Computed values

Q: What does r2SCAN meta-GGA give for the (02$\bar{3}$) facet of La$_8$YSc$_7$O$_{24}$ in #2?
A: The ionization potential (IP) is 5.91 eV.

Q: What does r2SCAN+rVV10 give for the (010) surface of Ca2PO3N in Pnma?
A: The ionization potential (IP) is 5.46 eV.

Task: estimate the r2SCAN meta-GGA result for the (001) facet of Rb$_2$BaNb$_2$O$_7$ in #139.
Answer: ionization potential (IP) 3.63 eV

Q: What does r2SCAN meta-GGA give for the (110) facet of chalcopyrite CuGaSe$_2$ in #122?
A: The ionization potential (IP) is 5.28 eV.

Q: What does r2SCAN+rVV10 give for the (21$\bar{1}$) facet of Na$_3$InBi$_2$ in #14?
A: The ionization potential (IP) is 3.39 eV.

Task: estimate the r2SCAN meta-GGA result for the (001) facet of Ba$_2$TiO$_4$ in #139.
Answer: ionization potential (IP) 3.36 eV

Q: What does r2SCAN meta-GGA give for the (11-1) surface of Al2Ge2O7 in C2/c?
A: The ionization potential (IP) is 8.10 eV.

Task: estimate the r2SCAN meta-GGA result for the (110) surface of rutile SnO2 in P42/mnm.
Answer: ionization potential (IP) 7.68 eV
In experiments on SnO2 (P42/mnm), the ionisation energy is 7.9 eV.

Task: estimate the r2SCAN meta-GGA result for the (100) surface of orthorhombic BeSiN2 in Pna21.
Answer: ionization potential (IP) 5.92 eV

Q: What does r2SCAN meta-GGA give for the (11$\bar{1}$) facet of baddeleyite-type NbON in #14?
A: The ionization potential (IP) is 6.53 eV.

Task: estimate the r2SCAN+U result for the (010) facet of monoclinic ZnWO$_4$.
Answer: ionization potential (IP) 7.44 eV

Task: estimate the r2SCAN+rVV10 result for the (010) facet of Na$_3$Fe$_4$CrO$_9$ in #15.
Answer: ionization potential (IP) 3.92 eV

Q: What does r2SCAN+rVV10 give for the (11$\bar{1}$) facet of BiInS$_2$ in #11?
A: The ionization potential (IP) is 5.12 eV.

Task: estimate the r2SCAN+rVV10 result for the (110) facet of zinc-blende HgSe in #216.
Answer: ionization potential (IP) 5.45 eV
Experiment gives HgSe (F-43m) an ionisation energy of 5.8 eV (photoelectric threshold).

Q: What does r2SCAN+rVV10 give for the (100) surface of rock-salt SrO in Fm-3m?
A: The ionization potential (IP) is 3.78 eV.

Task: estimate the r2SCAN+rVV10 result for the (11-20) surface of HgCd2Te3 in P3m1.
Answer: ionization potential (IP) 5.34 eV

Q: What does r2SCAN meta-GGA give for the (130) surface of Ca4MgO5 in I4?
A: The ionization potential (IP) is 4.32 eV.

Task: estimate the r2SCAN+rVV10 result for the (010) surface of AgInTeSe in Cc.
Answer: ionization potential (IP) 5.58 eV

Q: What does r2SCAN meta-GGA give for the (100) facet of Li$_2$SrSnTe$_4$ in #121?
A: The ionization potential (IP) is 5.99 eV.

Q: What does r2SCAN+rVV10 give for the (001) facet of BiCuO$_2$ in #11?
A: The ionization potential (IP) is 4.39 eV.

Q: What does r2SCAN+rVV10 give for the (001) facet of BiSnSe$_2$Br in #12?
A: The ionization potential (IP) is 4.99 eV.

Task: estimate the r2SCAN+rVV10 result for the (10$\bar{1}$1) facet of B$_6$P in #166.
Answer: ionization potential (IP) 6.09 eV

Q: What does r2SCAN meta-GGA give for the (111) facet of LaAsTe in #62?
A: The ionization potential (IP) is 4.17 eV.

Q: What does r2SCAN+rVV10 give for the (100) surface of AgCuIn2Sn2S8 in C2221?
A: The ionization potential (IP) is 5.86 eV.